Calculated properties

Q: What does r²SCAN give for yttrium fluoroselenide in P2_1/m?
A: The vibrational Helmholtz free energy at 50 K is 35 meV atom⁻¹, the vibrational Helmholtz free energy at 100 K is 31 meV atom⁻¹, the vibrational Helmholtz free energy at 200 K is 13 meV atom⁻¹, the vibrational Helmholtz free energy at 298 K is -15 meV atom⁻¹, the vibrational Helmholtz free energy at 600 K is -144 meV atom⁻¹ and the vibrational Helmholtz free energy at 1000 K is -375 meV atom⁻¹.

Q: What does r²SCAN give for MgPdTeO6 in P-31c?
A: The vibrational Helmholtz free energy at 50 K is 77 meV atom⁻¹, the vibrational Helmholtz free energy at 100 K is 76 meV atom⁻¹, the vibrational Helmholtz free energy at 200 K is 70 meV atom⁻¹, the vibrational Helmholtz free energy at 298 K is 57 meV atom⁻¹, the vibrational Helmholtz free energy at 600 K is -16 meV atom⁻¹ and the vibrational Helmholtz free energy at 1000 K is -166 meV atom⁻¹.

Task: estimate the r2SCAN+rVV10 result for Ba2ZnP2 in Ibam.
Answer: vibrational Helmholtz free energy at 50 K 26 meV atom⁻¹, vibrational Helmholtz free energy at 100 K 21 meV atom⁻¹, vibrational Helmholtz free energy at 200 K -2 meV atom⁻¹, vibrational Helmholtz free energy at 298 K -37 meV atom⁻¹, vibrational Helmholtz free energy at 600 K -185 meV atom⁻¹ and vibrational Helmholtz free energy at 1000 K -442 meV atom⁻¹

Task: estimate the r²SCAN result for BaTi6O13 in P-1.
Answer: vibrational Helmholtz free energy at 50 K 70 meV atom⁻¹, vibrational Helmholtz free energy at 100 K 69 meV atom⁻¹, vibrational Helmholtz free energy at 200 K 61 meV atom⁻¹, vibrational Helmholtz free energy at 298 K 46 meV atom⁻¹, vibrational Helmholtz free energy at 600 K -34 meV atom⁻¹ and vibrational Helmholtz free energy at 1000 K -196 meV atom⁻¹

Task: estimate the r²SCAN result for Ag2PdRuF8 in P-1.
Answer: vibrational Helmholtz free energy at 50 K 44 meV atom⁻¹, vibrational Helmholtz free energy at 100 K 40 meV atom⁻¹, vibrational Helmholtz free energy at 200 K 22 meV atom⁻¹, vibrational Helmholtz free energy at 298 K -5 meV atom⁻¹, vibrational Helmholtz free energy at 600 K -128 meV atom⁻¹ and vibrational Helmholtz free energy at 1000 K -349 meV atom⁻¹

Q: What does r2SCAN+rVV10 give for Sr2CaAs2 in Ibam?
A: The vibrational Helmholtz free energy at 50 K is 23 meV atom⁻¹, the vibrational Helmholtz free energy at 100 K is 17 meV atom⁻¹, the vibrational Helmholtz free energy at 200 K is -8 meV atom⁻¹, the vibrational Helmholtz free energy at 298 K is -44 meV atom⁻¹, the vibrational Helmholtz free energy at 600 K is -200 meV atom⁻¹ and the vibrational Helmholtz free energy at 1000 K is -466 meV atom⁻¹.

Task: estimate the r2SCAN+rVV10 result for BaSrAuP in F-43m.
Answer: vibrational Helmholtz free energy at 50 K 17 meV atom⁻¹, vibrational Helmholtz free energy at 100 K 9 meV atom⁻¹, vibrational Helmholtz free energy at 200 K -23 meV atom⁻¹, vibrational Helmholtz free energy at 298 K -66 meV atom⁻¹, vibrational Helmholtz free energy at 600 K -242 meV atom⁻¹ and vibrational Helmholtz free energy at 1000 K -536 meV atom⁻¹

Task: estimate the r2SCAN+U result for Ni2MnTi3(PO4)6 in R3.
Answer: vibrational Helmholtz free energy at 50 K 91 meV atom⁻¹, vibrational Helmholtz free energy at 100 K 90 meV atom⁻¹, vibrational Helmholtz free energy at 200 K 83 meV atom⁻¹, vibrational Helmholtz free energy at 298 K 70 meV atom⁻¹, vibrational Helmholtz free energy at 600 K -2 meV atom⁻¹ and vibrational Helmholtz free energy at 1000 K -149 meV atom⁻¹

Task: estimate the r2SCAN+U result for LaMo3(BO3)4 in R32.
Answer: vibrational Helmholtz free energy at 50 K 97 meV atom⁻¹, vibrational Helmholtz free energy at 100 K 95 meV atom⁻¹, vibrational Helmholtz free energy at 200 K 88 meV atom⁻¹, vibrational Helmholtz free energy at 298 K 74 meV atom⁻¹, vibrational Helmholtz free energy at 600 K 2 meV atom⁻¹ and vibrational Helmholtz free energy at 1000 K -144 meV atom⁻¹

Q: What does r2SCAN+U give for CoRhF6 in P-1?
A: The vibrational Helmholtz free energy at 50 K is 56 meV atom⁻¹, the vibrational Helmholtz free energy at 100 K is 55 meV atom⁻¹, the vibrational Helmholtz free energy at 200 K is 44 meV atom⁻¹, the vibrational Helmholtz free energy at 298 K is 25 meV atom⁻¹, the vibrational Helmholtz free energy at 600 K is -71 meV atom⁻¹ and the vibrational Helmholtz free energy at 1000 K is -256 meV atom⁻¹.

Q: What does r²SCAN give for AgAlCr4Se8 in F-43m?
A: The vibrational Helmholtz free energy at 50 K is 33 meV atom⁻¹, the vibrational Helmholtz free energy at 100 K is 30 meV atom⁻¹, the vibrational Helmholtz free energy at 200 K is 12 meV atom⁻¹, the vibrational Helmholtz free energy at 298 K is -16 meV atom⁻¹, the vibrational Helmholtz free energy at 600 K is -145 meV atom⁻¹ and the vibrational Helmholtz free energy at 1000 K is -376 meV atom⁻¹.

Task: estimate the r2SCAN+rVV10 result for ZnInGaSe4 in I-4.
Answer: vibrational Helmholtz free energy at 50 K 27 meV atom⁻¹, vibrational Helmholtz free energy at 100 K 22 meV atom⁻¹, vibrational Helmholtz free energy at 200 K 0.0 meV atom⁻¹, vibrational Helmholtz free energy at 298 K -34 meV atom⁻¹, vibrational Helmholtz free energy at 600 K -179 meV atom⁻¹ and vibrational Helmholtz free energy at 1000 K -432 meV atom⁻¹